First-principles data

Formula; System; Functional; Remark; A_iso(⁶⁷Zn) [MHz]; Smallest-magnitude principal value of the ⁶⁷Zn hyperfine tensor [MHz]; Intermediate-magnitude principal component of the zinc-67 hyperfine interaction [MHz]; Largest-magnitude principal component of the zinc-67 hyperfine interaction [MHz]
non-crystalline Ga-Zn oxide of metal composition Ga:Zn = 1:5; "Zn atom (neighbours O at 1.91, 1.92 and 1.98 Å; nearest metal Zn at 2.60 Å; 1.93 Å from the defect) at an O vacancy holding one H (charge 0; as H on metal; the missing O was bonded to 4 Zn; nearest metals Zn at 1.9 Å, Zn at 1.9 Å, Zn at 2.2 Å, Zn at 2.7 Å and Zn at 2.9 Å)"; HSE06 on r2SCAN geometries; "not checked against measurements; a learned potential made the glass; it may ionize in a larger cell; the isotropic part lacks core polarization; this form is never the stable one in HSE06"; 240; 228; 231; 261